Calculated properties

Formula; Case; Method; ZPE correction to the activation barrier, relative to the adsorbed state [eV]; ZPE(TS) − ZPE(separated reactants) [eV]; ZPE correction to the adsorption energy of the unreacted adsorbed state [eV]; ΔZPE of reaction (separated reactants → separated products) [eV]
biaxially strained Cl-covered Si(001)-(2×1), ε = −1.5%; reaction H(g) + Cl* → HCl(g) (abstraction by a radical) at a surface Si atom, slab model with a 2.29 nm² lateral cell; r2SCAN+rVV10; 0.00; 0.02; 0.02; 0.14